| formula | symmetry | case | theory | result |
|---|---|---|---|---|
| Ti2LaKO6 | C2/m | - | SevenNet-l3i5+D3(BJ) (machine-learned potential) | polycrystalline shear modulus in the Voigt-Reuss-Hill approximation 35.85 GPa; VRH-averaged elastic modulus E 95.48 GPa; Poisson's ratio νH in the Hill approximation 0.332; polycrystalline longitudinal elastic wave velocity vl 6.268 km/s; vt (polycrystal) 3.147 km/s; Debye temperature (elastic) 409.0 K |
| Xe | P63/mmc | at 1.5 GPa | rVV10 | polycrystalline shear modulus in the Voigt-Reuss-Hill approximation 6.38 GPa; VRH-averaged elastic modulus E 16.72 GPa; elastic tensor component C11 23.99 GPa; elastic tensor component C12 11.90 GPa; elastic tensor component C13 8.27 GPa |
| M-dysprosium niobate | - | - | PET-OMat-S (machine-learned potential) | polycrystalline shear modulus in the Voigt-Reuss-Hill approximation 55.44 GPa; VRH-averaged elastic modulus E 146.4 GPa; Poisson's ratio νH in the Hill approximation 0.321; polycrystalline longitudinal elastic wave velocity vl 5.494 km/s; vt (polycrystal) 2.823 km/s; Debye temperature (elastic) 403.4 K |
| IrGe | P63/mmc | - | MACE-MPA-0 (machine-learned potential) | polycrystalline shear modulus in the Voigt-Reuss-Hill approximation 51.62 GPa; VRH-averaged elastic modulus E 142.0 GPa; total energy with respect to the Pnma structure 76.12 meV per atom; Poisson's ratio νH in the Hill approximation 0.375; polycrystalline longitudinal elastic wave velocity vl 4.411 km/s; vt (polycrystal) 1.971 km/s |